Simulation summary

ScGeTe(001) (P4/nmm, No. 129) by DFT (r2SCAN) → specific surface energy 0.23 J m⁻²
ScBr3 (P63/mcm), (11-20) surface by r2SCAN+rVV10 → specific surface energy 0.11 J m⁻²
sodium aluminum telluride NaAlTe<sub>2</sub> (I4/mcm, No. 140), (100) slab by r2SCAN+rVV10 → specific surface energy 0.26 J m⁻²
ScCo<sub>4</sub>In intermetallic (F-43m, No. 216), (111) slab by DFT (r2SCAN) → specific surface energy 1.92 J m⁻²